First-principles data

| formula | theory | result |
|---|---|---|
| (11-23) grain boundary in Ru with C in hole 2 and its roomy atom taken out and O for its tight atom | PET-MAD (a learned potential) | ΔE_seg per defect -1.03 eV; grain boundary energy 1.14 J/m²; GB excess volume 1.05 Å |
| As substituting for Si in plane 4 (site 1, 4 Si neighbors) at the a-Pt0.50Si0.50/Si interface, sample 1 | r²SCAN | dopant-induced volume change 2.16 Å^3; energy left over after taking out the dopant atom 0.0010 eV; absolute residual ΔV after dopant removal 0.34 Å^3 |
| H migration along the Si⁰-Si³⁺-O path at the Si(001)/SiO2 interface (model B, entry 54, Si-Si bond length 2.34 Å, Si-O-Si bond angle 153°) | HSE06 (CP2K, on relaxed structures) | formation energy E_f relative to the atom in bulk crystalline Si -0.02 eV |
| Σ13(510) grain boundary in tungsten with carbon segregated to interstitial site 1 | r2SCAN (CP2K, on a learned potential's structure, mesh ang: 28, transmission mesh ang: 130) | area-specific resistance (ASR) 1.354 fΩ m² |
| a Σ5(210) grain boundary in Mo | HSE06 (VASP, on a learned potential's structure, coarse mesh) | grain boundary energy 2.482 J/m² |
| Sb for Ge in plane 3 (site 4, with 4 Si as neighbours) at a contact of amorphous Ni0.50(Si,Ge)0.50 on Si0.5Ge0.5, sample 2 | a tunnelling model on HSE06 with spin–orbit coupling | log₁₀ of the contact resistance-area product in Ω·cm² -9.32 |
| B migration in the +1 charge state along Si³⁺–O–Si⁴⁺ at the Si(001)/SiO2 interface (model B, across site 17, Si–O–Si angle 145°) | PET-MAD (a learned potential) | E_m 0.95 eV |
| Ir Σ5(210) GB with Cl substituting for Ir at the expanded site | r²SCAN | ΔE_seg per defect -2.27 eV; grain boundary energy -0.57 J/m²; GB excess volume 1.73 Å; area-specific resistance (ASR) 0.802 fΩ m² |
| chemisorbed oxygen on Ir(111) dosed at 255 K with 41 L of O2 | BEEF-vdW (VASP) | E_ads of the last O atoms -1.14 eV; average oxygen chemisorption energy -1.28 eV |
| a (10-12) grain boundary in Ru with O in hole 1 | r2SCAN (VASP, on a learned potential's structure, cutoff ev: 450, mesh ang: 32, semicore: True) | ΔE_seg per defect -2.05 eV |
| Σ5(210) grain boundary in Cu with S at interstitial site 1 (2-fold supercell) | r2SCAN (our DFT code, on a learned potential's structure, mesh ang: 32) | ΔE_seg per defect -0.96 eV |
| S diffusion step along Si³⁺-O-Si⁴⁺ linkage no. 13 (θ(Si-O-Si) = 136°) at the model C (110) Si/SiO2 interface | HSE06 | E_m 1.41 eV |